DFT results

We ran DFT (r2SCAN) on tetragonal LiCaNb₂O₆F (I4̄m2, #119) and found that its enthalpy of formation is -3.1 eV atom⁻¹.